First-principles data

Task: estimate the HSE06 ΔSCF on r2SCAN geometries result for a complex of S on the N site and S on the N site (S_N–S_N) in AlN (charge 0, atom: S with 4 Al at 2.14 to 2.25 Å, part of the defect) (remark: such values missed their lab check, which had only other elements).
Answer: S 2p core-level shift with respect to S_N in the +1 charge state -1.35 eV